Calculated properties

Compound  Space group  System  Method  Result
Rb2Sc2Bi2S  I4/mmm  -  DFT-HSE06  computed E_g^SOC 0.00 eV
LaMg2Ag4  I4/mmm  -  DFT-r2SCAN  mean Bader basin volume V_Bader of La 22.9 Å3; mean Bader basin volume V_Bader of Mg 7.1 Å3; mean Bader basin volume V_Bader of Ag 27.2 Å3
Y2NiCu4Ga3  P-4m2  -  DFT-r2SCAN  Im ε_inter at ħω = 3 eV 6.1; Im ε_inter at ħω = 5 eV 7.9
Tl2Pt(CN)4  P21/c  -  DFT-HSE06  computed minimum direct band gap 3.50 eV; computed E_g^SOC 3.15 eV; computed SOC-corrected minimum direct gap 3.22 eV
Dy2O2Te  I4/mmm  -  DFT-r2SCAN  bulk modulus divided by modulus of rigidity 2.00; P-wave velocity V_P 4.18 km s⁻¹; transverse wave speed c_T 2.29 km s⁻¹; v_m 2.55 km s⁻¹; Debye temperature T_D 285 K; minimum lattice thermal conductivity 0.68 W/(m·K)
Na4GaBr5  C2/m  -  DFT-HSE06  computed energy band gap 4.25 eV
Cs3SrPb2Cl9  P-3m1  -  r²SCAN with spin–orbit coupling  spin splitting of the valence band 0.00 meV; linear-in-k valence-band spin-splitting parameter 0.00 eV Å; conduction-band spin splitting Δ_c 0.00 meV; spin-splitting strength α in the conduction band 0.00 eV Å
WFeGe  F-43m  iron-57 Mössbauer spectra  DFT-r2SCAN  Fe Mössbauer isomer shift with respect to α-iron -0.26 mm/s; quadrupole splitting ΔE_Q of Fe 0.00 mm/s
Y3Ir2Ga  P4/mmm  -  DFT-r2SCAN  EFG tensor eigenvalue V_zz for Ga 1.67 ×10²¹ V/m²; Ga-site field-gradient asymmetry parameter 0.00; modulus of the gallium nuclear quadrupole coupling e²Qq/h 6.92 MHz; highest-frequency Ga NQR line 3.46 MHz
TlHg2UI6  R-3  -  r²SCAN+U  formation energy per atom -0.64 eV per atom
Fr2VCl6  I4/mmm  -  r²SCAN+U+rVV10  shortest V–Cl bond length 2.32 Å; shortest Fr–Cl bond length 3.62 Å
Mg3RhPt2In3  P-62m  -  DFT-r2SCAN  cell volume per atom 18.6 Å^3/atom
Ca3MgO4  Pmmm  -  DFT-r2SCAN  number of 2p electrons per oxygen atom in filled states 5.4; occupied O 2p band centre relative to the VBM -1.23 eV
C18H12N6O4Zn  C2  -  DFT-HSE06  computed minimum direct band gap 4.39 eV; computed E_g^SOC 4.39 eV
Ga3Al  Imm2  -  DFT-r2SCAN  400–700 nm absorption cross section per volume of a sphere in water in the small-particle limit 1.2 μm²/μm³; 700–1350 nm absorption cross section per volume of a sphere in water in the small-particle limit 0.31 μm²/μm³
Cs3Tl(SeO4)2  P-3m1  -  DFT-r2SCAN  E(VB) − E(VB−1) 0.19 eV